Computed values

MACE-MPA-0 (machine-learned potential) run on AsCsNa2 (space group R3m) finished: compression modulus = 12 GPa
SOGGA run on CaCsFH2 (space group P4/mmm) finished: compression modulus = 33 GPa
PET-OMAD-S (machine-learned potential) run on IrLa2Mg4Pd (space group Amm2) finished: compression modulus = 60 GPa
SevenNet-0 (machine-learned potential) run on AlNi4PPd (space group P4/mmm) finished: compression modulus = 182 GPa
SOGGA11 run on Ca6InGaO2 (space group Fm-3m) finished: compression modulus = 40 GPa
PET-OMAD-S (machine-learned potential) run on Hf2NPd (space group R3m) finished: compression modulus = 178 GPa
EAM (force field) run on CoCuPd8 (space group Cmmm) finished: compression modulus = 185 GPa
MACE-MPA-0 (machine-learned potential) run on In3BAsSb3 (space group R3m) finished: compression modulus = 49 GPa